Simulation summary

With rev-vdW-DF2//r²SCAN+rVV10, we obtain for the reaction O-H* + Mn(EtCp)2 → O-Mn(EtCp)* + EtCpH (first ligand exchange) on hydroxylated monoclinic HfO2(-111) with 2.3 terminal and 2.3 bridging OH/nm² (in-plane supercell area 1.31 nm²) (remark: not checked against measurements; a bond of the adsorbed molecule has already changed; the gas's spin state is unsure) an adsorption energy before reaction (negative if bound) of -1.20 eV.